Al2Pt3La in Cmcm, #63; DFT (r2SCAN); field gradient Vzz (La) 5.06 ×10²¹ V/m²; field gradient's asymmetry (La) 0.01; quadrupole coupling size (La) 25.2 MHz; highest NQR line (La) 5.40 MHz; field gradient Vzz (Al) 1.74 ×10²¹ V/m²; field gradient's asymmetry (Al) 0.66
InZr2HfC in P4/mmm, #123; DFT (r2SCAN); field gradient Vzz (C) -0.06 ×10²¹ V/m²; field gradient's asymmetry (C) 0.00
NpMg2Na3S6 in C2/m, #12; DFT (r2SCAN); field gradient Vzz (Mg) 0.106 ×10²¹ V/m²; field gradient's asymmetry (Mg) 0.06; quadrupole coupling size (Mg) 0.510 MHz; highest NQR line (Mg) 0.153 MHz
Zn8Ni4Zr in I4/mmm, #139; DFT (r2SCAN); field gradient Vzz (Zr) 6.37 ×10²¹ V/m²; field gradient's asymmetry (Zr) 0.00; quadrupole coupling size (Zr) 27.1 MHz; highest NQR line (Zr) 8.14 MHz; field gradient Vzz (Ni) -1.87 ×10²¹ V/m²; field gradient's asymmetry (Ni) 0.63
Ba2SrBiO6 in P-31c; DFT (r2SCAN); field gradient Vzz (O) 6.62 ×10²¹ V/m²; field gradient's asymmetry (O) 0.31; quadrupole coupling size (O) 4.10 MHz; highest NQR line (O) 1.21 MHz
YAuOSe in P4/nmm; DFT (r2SCAN); field gradient Vzz (Y) 8.35 ×10²¹ V/m²; field gradient's asymmetry (Y) 0.00; field gradient Vzz (O) 0.68 ×10²¹ V/m²; field gradient's asymmetry (O) 0.00; quadrupole coupling size (O) 0.423 MHz; highest NQR line (O) 0.127 MHz
FeCaTlCl5 in C2/c, #15; r2SCAN+U+rVV10; field gradient Vzz (Fe) 18.1 ×10²¹ V/m²; field gradient's asymmetry (Fe) 0.14
CaP3 in C2/m, #12; DFT (r2SCAN); field gradient Vzz (Ca) 2.28 ×10²¹ V/m²; field gradient's asymmetry (Ca) 0.49; quadrupole coupling size (Ca) 2.25 MHz; highest NQR line (Ca) 0.470 MHz
Sn2PdY2 in C2/m, #12; DFT (r2SCAN); field gradient Vzz (Pd) 4.62 ×10²¹ V/m²; field gradient's asymmetry (Pd) 0.23; quadrupole coupling size (Pd) 73.7 MHz; highest NQR line (Pd) 21.9 MHz
Sn2Pt7Sr3 in R-3m, #166; DFT (r2SCAN); field gradient Vzz (Sn) -13.1 ×10²¹ V/m²; field gradient's asymmetry (Sn) 0.00
KNaS2H2 in C2/m, #12; r2SCAN+rVV10; field gradient Vzz (K) 1.42 ×10²¹ V/m²; field gradient's asymmetry (K) 0.64; quadrupole coupling size (K) 2.07 MHz; highest NQR line (K) 1.10 MHz; field gradient Vzz (Na) 0.43 ×10²¹ V/m²; field gradient's asymmetry (Na) 0.20
Zn6AgPd5 in Cmmm, #65; DFT (r2SCAN); field gradient Vzz (Ag) 6.77 ×10²¹ V/m²; field gradient's asymmetry (Ag) 0.08
Rb2Se2S in Cmc21, #36; r2SCAN+rVV10; field gradient Vzz (Se) 62.9 ×10²¹ V/m²; field gradient's asymmetry (Se) 0.05; field gradient Vzz (S) -27.7 ×10²¹ V/m²; field gradient's asymmetry (S) 0.45; quadrupole coupling size (S) 46.4 MHz; highest NQR line (S) 24.0 MHz
CdAg2GeS4 in I-42m, #121; DFT (r2SCAN); field gradient Vzz (Ag) -4.62 ×10²¹ V/m²; field gradient's asymmetry (Ag) 0.00; field gradient Vzz (Cd) 7.69 ×10²¹ V/m²; field gradient's asymmetry (Cd) 0.00; field gradient Vzz (Ge) -0.042 ×10²¹ V/m²; field gradient's asymmetry (Ge) 0.00
CoFe4SiB2 in I4/mcm, #140; DFT (r2SCAN); field gradient Vzz (Fe) -2.25 ×10²¹ V/m²; field gradient's asymmetry (Fe) 0.39; field gradient Vzz (Co) 4.59 ×10²¹ V/m²; field gradient's asymmetry (Co) 0.00; quadrupole coupling size (Co) 46.6 MHz; highest NQR line (Co) 9.98 MHz
V2Rb2Cs2O7 in C2/m, #12; DFT (r2SCAN); field gradient Vzz (Cs) -5.57 ×10²¹ V/m²; field gradient's asymmetry (Cs) 0.46; quadrupole coupling size (Cs) 0.462 MHz; highest NQR line (Cs) 0.097 MHz; field gradient Vzz (V) 4.02 ×10²¹ V/m²; field gradient's asymmetry (V) 0.29
InZn3Pd4La2 in P-4m2, #115; DFT (r2SCAN); field gradient Vzz (La) 3.03 ×10²¹ V/m²; field gradient's asymmetry (La) 0.50; quadrupole coupling size (La) 15.1 MHz; highest NQR line (La) 3.15 MHz; field gradient Vzz (In) -7.37 ×10²¹ V/m²; field gradient's asymmetry (In) 0.00
Tl4LaCa3 in R-3m, #166; DFT (r2SCAN); field gradient Vzz (La) -2.05 ×10²¹ V/m²; field gradient's asymmetry (La) 0.00; quadrupole coupling size (La) 10.2 MHz; highest NQR line (La) 2.19 MHz
In5HfY4 in P4/mmm, #123; DFT (r2SCAN); field gradient Vzz (Hf) 0.79 ×10²¹ V/m²; field gradient's asymmetry (Hf) 0.00; quadrupole coupling size (Hf) 64.0 MHz; highest NQR line (Hf) 13.7 MHz
Ni7Ge in P-6m2, #187; DFT (r2SCAN); field gradient Vzz (Ge) 0.61 ×10²¹ V/m²; field gradient's asymmetry (Ge) 0.00; quadrupole coupling size (Ge) 2.89 MHz; highest NQR line (Ge) 0.482 MHz
Ga6CaTe10 in C2, #5; r2SCAN+rVV10; field gradient Vzz (Ca) -1.12 ×10²¹ V/m²; field gradient's asymmetry (Ca) 0.60; quadrupole coupling size (Ca) 1.10 MHz; highest NQR line (Ca) 0.227 MHz
AlFeCuSe4 in P4122, #91; DFT (r2SCAN); field gradient Vzz (Cu) 1.12 ×10²¹ V/m²; field gradient's asymmetry (Cu) 0.71; quadrupole coupling size (Cu) 5.96 MHz; highest NQR line (Cu) 3.22 MHz; field gradient Vzz (Fe) 12.2 ×10²¹ V/m²; field gradient's asymmetry (Fe) 0.64
La3SbN in P63/mmc, #194; r2SCAN+rVV10; field gradient Vzz (La) 10.8 ×10²¹ V/m²; field gradient's asymmetry (La) 0.30; quadrupole coupling size (La) 54.0 MHz; highest NQR line (La) 11.5 MHz; field gradient Vzz (Sb) -0.86 ×10²¹ V/m²; field gradient's asymmetry (Sb) 0.00
Ir2RhV in Cmcm, #63; DFT (r2SCAN); field gradient Vzz (V) -1.71 ×10²¹ V/m²; field gradient's asymmetry (V) 0.11; quadrupole coupling size (V) 2.15 MHz; highest NQR line (V) 0.460 MHz; field gradient Vzz (Rh) -2.70 ×10²¹ V/m²; field gradient's asymmetry (Rh) 0.58